Simulation summary

Crystal & Symmetry & Theory & Result \\
\hline
Y2AlS & Cmcm, no. 63 & r2SCAN & formation energy -1.38 eV per atom \\
AgCuCdSiTe4 & I-4, no. 82 & the study of doping limits (r2SCAN, against HSE06's band edges) & n-type doping limit below the conduction-band bottom 0.70 eV; p-type doping limit above the valence-band top 0.00 eV; lower doping limit 0.00 eV \\